DFT results

a single Co atom adsorbed on a suspended 2H-WSe2 monolayer was studied in HSE (remark: such values missed their lab check), where its (+1/0) CTL above the VBM equals 1.22 eV, its (+1/0) CTL below the CBM equals 0.86 eV and its defect level ε(+1/0) with respect to the vacuum level equals -4.26 eV.
Within HSE, B on O's site in wurtzite BeO (space group P63mc) (remark: the host's gap may be too narrow) is found to have a (−2/−3) CTL above the VBM of 7.25 eV and a (−2/−3) CTL below the CBM of 2.32 eV.